According to r2SCAN, a Zn atom (neighbours O at 1.82, 1.91 and 2.13 Å; nearest metal Ga at 2.73 Å; 1.85 Å from the defect) at an O vacancy (charge +1; the missing O was bonded to 1 In and 3 Zn; nearest metals Zn at 1.9 Å, In at 1.9 Å, Zn at 2.3 Å, Zn at 2.5 Å and Zn at 3.5 Å) in amorphous multicomponent oxide with In, Ga and Zn cations in a mole ratio of 1:1:2 (remark: a learned potential made the glass; this form is never the stable one in HSE06) has a net s spin on the atom (in its PAW sphere) of 0.015 electrons, a net p spin on the atom (in its PAW sphere) of 0.035 electrons and a net d spin on the atom (in its PAW sphere) of 0.027 electrons.
According to rev-vdW-DF2//r2SCAN+rVV10, the reaction SiH4(g) → SiH3* + H* (dissociative adsorption) at the two atoms of one dimer (bare Si and bare Si) on clean Si0.25Ge0.75(001)-(2×1) (surface cell area 2.51 nm²) (remark: r2SCAN+rVV10 missed its lab check on barriers; one random arrangement of the alloy) has an activation barrier (from the adsorbed state) of 0.31 eV, a transition-state energy (relative to the separated reactants) of 0.04 eV, a reverse barrier of 1.96 eV and an overall barrier (largest rise from any state to a later one) of 0.31 eV.
According to PBEsol on r2SCAN+rVV10 geometries, Sn-alloyed anatase TiO2 with 1 Sn on the Ti sublattice per 8 formula units (P-42m film, (101) orientation, biaxial strain of 0%, with a, b, c as in ideal anatase) (remark: not checked against measurements) has a mean Born effective charge of Ti along a of 6.35 e, a mean Born effective charge of Ti along b of 6.35 e, a mean Born effective charge of Ti along c of 5.52 e, a mean Born effective charge of Sn along a of 4.74 e, a mean Born effective charge of Sn along b of 4.74 e and a mean Born effective charge of Sn along c of 4.82 e.
According to r2SCAN, a Zn atom (bonded to 4 O; 3.30 Å from the defect) at an O vacancy holding two H (charge 0; as two H on metals; the missing O was bonded to 1 In, 1 Ga and 2 Zn; nearest metals In at 1.9 Å, Ga at 2.0 Å, Zn at 2.1 Å, Zn at 2.2 Å and Zn at 3.6 Å) in amorphous multicomponent oxide with In, Ga and Zn cations in a mole ratio of 2:1:1 (remark: not checked against measurements; a learned potential made the glass; with the core hole its sign may differ) has an initial-state Zn 1s binding-energy shift (relative to its element's mean in the defect-free film) of -0.40 eV and an initial-state Zn 1s binding-energy shift (relative to the same atom without the defect) of 0.07 eV.
At the r2SCAN+rVV10 level, a free-standing (110) film of 8 cation layers cut from polar orthorhombic (Pca21) Hf0.5Zr0.5O2 (polar axis c, Hf and Zr in alternate planes, with 3 × (O replaced by 2 F) on each face per 37 Å² cell) (remark: not checked against measurements; it may have no barrier to the lower form; only metastable) shows a change from the bulk in the spacing between cation layers 1 and 2 (counted from the surface, mean of both faces) of 6.6 %, a change from the bulk in the spacing between cation layers 2 and 3 (counted from the surface, mean of both faces) of 2.8 %, a change from the bulk in the spacing between cation layers 3 and 4 (counted from the surface, mean of both faces) of 0.1 % and a change from the bulk in the spacing between cation layers 4 and 5 (counted from the surface, mean of both faces) of -0.4 %.
At the r2SCAN level, an O atom (bonded to 1 In, 1 Ga and 1 Zn; 3.79 Å from the defect) at an O vacancy holding two H (charge +2; as one H on metal and a hydroxyl; the missing O was bonded to 1 In, 1 Ga and 1 Zn; nearest metals In at 2.0 Å, Ga at 2.0 Å, Zn at 2.5 Å, Zn at 2.9 Å and Ga at 2.9 Å) in amorphous InGaZnO4 quenched at 3 K/ps (remark: such values missed their lab check; a learned potential made the glass) shows a quadrupole coupling C_Q of ¹⁷O of 3.34 MHz and a field-gradient asymmetry η of 0.29.
At the PBEsol level, wurtzite Al0.75Sc0.25N doped with 16.7% Y on the cation sites (zero pressure, single Al28Sc12Y8N48 SQS realization, uniform (no nucleation or domain walls) switching through the layered hexagonal structure) shows a spontaneous polarization (half the charge switched along c) of 98.0 μC/cm².
According to PBEsol, tetragonal (P42/nmc) Hf0.5Zr0.5O2 with Nb on 6.25% of the cation sites and N on 3.12% of the anion sites (stress-free, one quasi-random Hf15Zr15Nb2O62N2 cell) (remark: not checked against measurements) has a shortest edge of the pseudocubic cell of 5.056 Å, a middle edge of the pseudocubic cell of 5.057 Å and a longest edge of the pseudocubic cell of 5.183 Å.
According to HSE06, O vacancy near the amorphous HfO2/amorphous InGa3Zn2O8 interface (1.0 Å into the amorphous HfO2 from interface 1, total charge +1, reaction: H in the O vacancy → the vacancy + H on a nearby anion) (remark: one path at one site in one model; the products have a lower arrangement; not checked against measurements) has a reverse barrier of 0.63 eV and a reaction energy (final less initial state) of 1.85 eV.
At the rev-vdW-DF2//r2SCAN+rVV10 level, MoO2Cl2 adsorbed on a full inhibitor layer of trimethoxy(propyl)silane (bound by Si(nPr)(OMe)3 → SiC5H13O2* + CH2O* + ½ H2; 2.0 per nm²), less one molecule per cell, on bare Mo(110) (1.54 nm² cell) (remark: not checked against measurements) shows a molecular adsorption energy (negative if bound) of -4.88 eV.
According to r2SCAN, a substitutional Al impurity at the B site (Al_B) in c-BN has a Bader charge of the Al atom (defect charge 0) of 2.51 e.
According to rev-vdW-DF2, OH-covered Al-terminated γ-TiAl(110) (1.37 nm² surface supercell) (remark: not checked against measurements) has a mean formation energy per adsorbate (0.7 per nm², against H2O(g) and H2(g)) of -1.27 eV, a mean formation energy per adsorbate (2.2 per nm², against H2O(g) and H2(g)) of -1.45 eV, a mean formation energy per adsorbate (8.8 per nm², against H2O(g) and H2(g)) of -1.48 eV, a mean formation energy per adsorbate (11.0 per nm², against H2O(g) and H2(g)) of -1.48 eV and a mean formation energy per adsorbate (13.1 per nm², against H2O(g) and H2(g)) of -1.46 eV.